Ni5Ag4 (space group I4/m) by r²SCAN => theoretical bandgap 0.00 eV
Cd2AuZn3 (space group R-3m), +1% (0001) biaxial strain by vdW-DF => theoretical bandgap 0.00 eV
MgPb2ZnS4 (space group I-4), 4 GPa by PBEsol0 => theoretical bandgap 2.45 eV
PtBi2SnO6 (space group R3) by DFT-LDA => theoretical bandgap 0.00 eV
BaPdZn3 (space group Pm-3m), 4 GPa by WC => theoretical bandgap 0.00 eV
CrRuP (space group Pnma), +1.6% biaxial strain in the (001) plane by HLE16 => theoretical bandgap 0.00 eV
C10H12N2O4 (space group P-1) by HSE06+D3(BJ) => theoretical bandgap 5.33 eV
Pt2CoNiGe2 (space group P-4m2) by v2-sregTM => theoretical bandgap 0.00 eV